First-principles data

orthorhombic Ba₅Pd₂Bi [Fmmm, no. 69], neutral vacancy on the Ba sublattice (14-fold site), periodic cell with 32 atoms by HSE06 (remark: doubtful: the average over energy may be far from the value at the Fermi level itself, and can even change the other way) → density of states within about 0.4 eV of the Fermi energy 0.695 states/eV per atom
cubic NbCoNiAl [F4̄3m, no. 216], neutral vacancy on the Nb sublattice, periodic cell with 32 atoms by TM → density of states within about 0.4 eV of the Fermi energy 0.784 states/eV per atom, spin polarization ratio near the Fermi energy -12.18 %, M_tot per cell 7.396 Bohr magnetons, maximum site-projected spin moment 1.016 Bohr magnetons
Hf7ZrC3N5 [P3m1] by HSE06 → density of states within about 0.4 eV of the Fermi energy 0.210 states/eV per atom
tetragonal Y₂Sn₃Sb [I4₁/amd, no. 141], neutral Y-on-Sn antisite defect (12-fold site), periodic cell with 24 atoms by OFR2 → density of states within about 0.4 eV of the Fermi energy 0.467 states/eV per atom
tetragonal Tl₂CuNiF₆ [P4/mmm, no. 123], Pb replacing Tl, site fraction 1/6 by LDA (remark: not the ground state) → density of states within about 0.4 eV of the Fermi energy 0.422 states/eV per atom, spin polarization ratio near the Fermi energy -31.38 %, M_tot per cell 4.574 Bohr magnetons, maximum site-projected spin moment 1.551 Bohr magnetons
rhombohedral Zr₈Ga₄B₃C [R3̄m, no. 166] by r2SCAN+SOC → density of states within about 0.4 eV of the Fermi energy 0.486 states/eV per atom
orthorhombic La₄Pt₂Pd₆Al₇Ni [Amm2, no. 38], middle pair by PBEsol → density of states within about 0.4 eV of the Fermi energy 0.723 states/eV per atom, E_int of the pair (< 0 for attraction) -0.050 eV
tetragonal Fe₃Co₂ [I4/mmm, no. 139] by PBEsol → density of states within about 0.4 eV of the Fermi energy 0.782 states/eV per atom, spin polarization ratio near the Fermi energy -50.46 %, maximum site-projected spin moment 2.719 Bohr magnetons